Computed values

Au3RhTiHf (space group P4mm, no. 99)
functional: r²SCAN-L
volume: 17.3 Å³ per atom

Ga3NSb2 (space group P3m1)
functional: HSE
calculated band gap: 0.00 eV

SnNi2Sb (space group Amm2, no. 38)
functional: GGA-PBEsol
density: 9.219 g/cm³
mean distance to the nearest neighbour: 2.579 Å
lattice constant a: 3.907 Å
lattice constant b: 3.452 Å
lattice constant c: 9.559 Å
mean distance from the Ni site to its 8 nearest neighbours: 2.633 Å

OsAs6O12 (space group R-3, no. 148)
functional: rev-vdW-DF2
density of states within about 0.4 eV of the Fermi level: 0.232 states/eV per atom
spin polarisation near the Fermi level: 36.51 %
largest spin moment on one atom: 1.231 μB